DFT results

Formula; Symmetry; Method; ΔH_mix relative to Bi4AsTe4Br (C2/m) and Bi4AsSe4Br (C2/m) [meV/atom]
Bi4AsTe2Se2Br; Cm; PBE+D3(BJ); 1.515
Bi4AsTeSe3Br; Cm; PBE+D3(BJ); 3.915